1. Ba₃BeO₄ in R3̄c, #167: DFT (r2SCAN) calculated density 5.73 g/cm³, formation energy ΔE_cp relative to the most competing phases -19 meV atom⁻¹, cohesive energy 5.50 eV/atom
2. Li₃La₃W₂O₁₂ in Ia3̄d, #230: hybrid DFT (HSE06) ΔE_f -2.83 eV/atom
3. Nb₂SiP₃ in P4̄m2, #115, (001) facet, slab: large: the study of adsorption in BEEF-vdW (on RPBE's structures) BEEF-vdW ensemble uncertainty in the H adsorption energy 0.06 eV
4. Ni₂TiRe₂TeO₁₄ in P3, #143: r²SCAN+U+rVV10 bulk modulus B_0 62 GPa
5. MgMn₂O₃ in P3̄m1, #164: r²SCAN+U G-modulus 84 GPa, Young's modulus 215 GPa
6. BiAsO4 in I41/a: DD-RSH-CAM with spin-orbit coupling calculated band gap 4.71 eV
7. Co₁₅Cr(TeO₃)₈F₁₆ in P1, #1: r²SCAN+U volume 12.7 A^3/atom
8. BSCl in P3m1: optB86b-vdW ΔE_f -0.71 eV/atom
9. CsAgHfTe₂S in P2₁/m, #11: r²SCAN+rVV10 G-modulus 20 GPa, Young's modulus 50 GPa
10. GeS₂ (germanium disulfide) in P4̄c2, #116: hybrid DFT (HSE06) calculated band gap 2.31 eV; vs experimental value: GeS2 (amorphous): optical gap = 3.2 eV (298 K, approximate)
11. SnNb₈O₂₁ in P2/c, #13: DFT (r2SCAN) net magnetic moment μ 0.00 μ_B/atom
12. Ba₈Hf₆O₁₉(O₂) in C2, #5: DFT (r2SCAN) net magnetic moment μ 0.00 μ_B/atom
13. Sb(SeO3)F3 in P-3: vdW-DF-cx calculated density 4.28 g/cm³, formation energy ΔE_cp relative to the most competing phases 67 meV atom⁻¹
14. hulsite (Fe₃O₂(BO₃)): r²SCAN+U calculated band gap 0.71 eV
15. ordered W₀.₆Mo₀.₄O₃ in R3c, #161: r²SCAN+U+rVV10 G-modulus 33 GPa, Young's modulus 81 GPa
16. Na2SrBi3ReO13 in P-3, (0001) surface: r²SCAN+rVV10 ionization energy (IE) calculated with a semilocal XC functional 8.84 eV, electron affinity at the semilocal level 7.13 eV
17. Zr₂Si₃ in Pmmn, #59: DFT (PBEsol) bulk modulus B_0 141 GPa
18. Ba₃WO₆ (tribarium tungstate) in P2₁/c, #14: r²SCANh ΔE_f -2.90 eV/atom
19. AgTa₃S₆ in P321, #150: r²SCAN+rVV10 bulk modulus B_0 67 GPa
20. Zn₂₃Be₂S₂₄ in Cm, #8: hybrid DFT (HSE06) calculated band gap 3.07 eV
21. Mg₂RuBr₆ in R3̄, #148: r²SCAN+rVV10 volume 25.2 A^3/atom
22. Li₂ZnSnSe₂S₂ in P2₁, #4: DFT (r2SCAN) G-modulus 18 GPa, Young's modulus 46 GPa
23. AcNb4C4 in I4/m: DFT (r2SCAN) ΔE_f -0.51 eV/atom
24. V₁₂N₁₃ in P6̄m2, #187: DFT (r2SCAN) net magnetic moment μ 0.00 μ_B/atom
25. Sc₄AsSe₃ in I4/mmm, #139, (100) facet: DFT (r2SCAN) r2SCAN energy change on adsorption of NH₃ without dissociation -0.94 eV
26. Li₃Au₂Ge₂ in R3̄m, #166: DFT (r2SCAN) bulk modulus B_0 60 GPa
27. ZnBeScAlO₅ in Pbam, #55: DFT (r2SCAN) calculated density 4.27 g/cm³, formation energy ΔE_cp relative to the most competing phases 136 meV atom⁻¹, cohesive energy 5.92 eV/atom
28. Na₂Ba₅Pt₄Zn₄C₁₂ in P3̄m1, #164, spin polarization neglected: r²SCAN+rVV10 volume 18.9 A^3/atom
29. Li₃Eu₃Te₂O₁₂ in Ia3̄d, #230, (110) facet: the study of adsorption in HSE06 (starting from r²SCAN's structures) energy of adsorption of OH from the Heyd–Scuseria–Ernzerhof (HSE06) functional 0.54 eV
30. CsTa₇Te₄ in Cmmm, #65: r²SCAN+rVV10 G-modulus 29 GPa, Young's modulus 74 GPa
31. Sr₂PaN₃ in Fddd, #70: r²SCAN+rVV10 volume 17.2 A^3/atom
32. Li₂Cr₂O₇ (lithium dichromate) in C2/c, #15, (011) facet: r²SCAN+rVV10 (remark: about 0.5 eV less on a face of like energy) ionization energy (IE) calculated with a semilocal XC functional 8.45 eV, electron affinity at the semilocal level 5.81 eV